Formula, Space group, Case, Theory, Result
AgCuB2S4, #82, "+2.4% biaxial strain in the (100) plane, other dimensions held", DFT-PBEsol, "E_strain 12.60 meV atom⁻¹; average in-plane normal stress (+ tensile, − compressive) 5.418 GPa"
MgIn2SeS3, P1, +3.6% uniaxial strain along [100], DFT-PBEsol, "E_strain 2.187 meV atom⁻¹; uniaxial stress (+ tensile, − compressive) 0.802 GPa"
PtNb, #38, -0.5% uniaxial strain along [001], PET-MAD-S 1.6 (machine-learned potential), "E_strain 0.230 meV atom⁻¹; uniaxial stress (+ tensile, − compressive) -0.827 GPa"
Ba3B2Ti3O12, #189, "+1.6% biaxial strain in the (0001) plane, other dimensions held", DFT-r2SCAN, "E_strain 6.812 meV atom⁻¹; average in-plane normal stress (+ tensile, − compressive) 5.080 GPa"
AlBP2, #115, +0.5% biaxial strain in the (001) plane, MS2, "E_strain 0.520 meV atom⁻¹; average in-plane normal stress (+ tensile, − compressive) 1.112 GPa"
MgCsRbBrCl3, #107, "+3% biaxial strain in the (001) plane, other dimensions held", PBEsol+D3(BJ)+SOC, "E_strain 9.034 meV atom⁻¹; average in-plane normal stress (+ tensile, − compressive) 1.532 GPa"
Ga6Se5S, P3m1, "+2.4% uniaxial strain along [1-100], other dimensions held", rVV10, "E_strain 3.839 meV atom⁻¹; uniaxial stress (+ tensile, − compressive) 1.999 GPa"
GaScN2, #166, +1.6% uniaxial strain along [11-20], MACE-MPA-0 (machine-learned potential), "E_strain 1.962 meV atom⁻¹; uniaxial stress (+ tensile, − compressive) 3.633 GPa"
laitakarite (Bi4Se3), -, "+3% biaxial strain in the (0001) plane, other dimensions held", GFN1-xTB (tight binding), "E_strain 24.29 meV atom⁻¹; average in-plane normal stress (+ tensile, − compressive) 4.316 GPa"
skippenite (Bi2Se2Te), R-3m, "+1.5% biaxial strain in the (0001) plane, other dimensions held", PET-OMat-S+D3(BJ) (machine-learned potential), "E_strain 3.755 meV atom⁻¹; average in-plane normal stress (+ tensile, − compressive) 1.272 GPa"
silicon monophosphide (SiP), #164, -1% biaxial strain in the (0001) plane, PET-OMat-S+D3(BJ) (machine-learned potential), "E_strain 2.222 meV atom⁻¹; average in-plane normal stress (+ tensile, − compressive) -1.930 GPa"
Zn3CdO4, #160, -0.8% biaxial strain in the (11-20) plane, r2SCAN+D3(BJ)-ATM, "E_strain 0.965 meV atom⁻¹; average in-plane normal stress (+ tensile, − compressive) -1.498 GPa"
6H-carborundum, #186, "+1% biaxial strain in the (10-10) plane, other dimensions held", PET-MAD-S 1.6 (machine-learned potential), "E_strain 3.392 meV atom⁻¹; average in-plane normal stress (+ tensile, − compressive) 5.146 GPa"
Sb2S2Te, #166, -1.5% biaxial strain in the (0001) plane, optB86b-vdW, "E_strain 3.456 meV atom⁻¹; average in-plane normal stress (+ tensile, − compressive) -1.372 GPa"
HgTe, P42/mnm, "+1.5% biaxial strain in the (001) plane, other dimensions held", SevenNet-0 (machine-learned potential), "E_strain 3.001 meV atom⁻¹; average in-plane normal stress (+ tensile, − compressive) 0.801 GPa"
Ga2InN3, #119, +3% uniaxial strain along [001], DFT-r2SCAN, "E_strain 5.433 meV atom⁻¹; uniaxial stress (+ tensile, − compressive) 4.798 GPa"
GaInSeTe, #156, -1% biaxial strain in the (0001) plane, rVV10, "E_strain 1.436 meV atom⁻¹; average in-plane normal stress (+ tensile, − compressive) -0.746 GPa"
gallium monoarsenide (GaAs), -, +2.25% shear strain between [001] and [110], DFT-PBEsol, E_strain 1.969 meV atom⁻¹; stress in shear 1.238 GPa
Zr2TiS2Se4, #12, +0.75% biaxial strain in the (010) plane, rVV10, "E_strain 0.701 meV atom⁻¹; average in-plane normal stress (+ tensile, − compressive) 0.625 GPa"
Ga4InP5, #160, +2% uniaxial strain along [0001], MACE-MPA-0 (machine-learned potential), "E_strain 3.309 meV atom⁻¹; uniaxial stress (+ tensile, − compressive) 2.402 GPa"
beta-beryllium monoxide, -, +1.2% biaxial strain in the (001) plane, DFT-r2SCAN, "E_strain 2.462 meV atom⁻¹; average in-plane normal stress (+ tensile, − compressive) 5.044 GPa"
BC8 elemental silicon, -, -2.4% biaxial strain in the (001) plane, DFT-PBEsol, "E_strain 12.71 meV atom⁻¹; average in-plane normal stress (+ tensile, − compressive) -4.995 GPa"
B1 cadmium monoxide, -, -1.6% biaxial strain in the (001) plane, DFT-r2SCAN, "E_strain 4.939 meV atom⁻¹; average in-plane normal stress (+ tensile, − compressive) -3.959 GPa; electronic density of states near the Fermi level (within about 0.2 eV) 0.038 states/eV per atom"
Zn2Mg3O5, #166, +1.6% biaxial strain in the (0001) plane, DFT-PBEsol, "E_strain 5.089 meV atom⁻¹; average in-plane normal stress (+ tensile, − compressive) 5.524 GPa"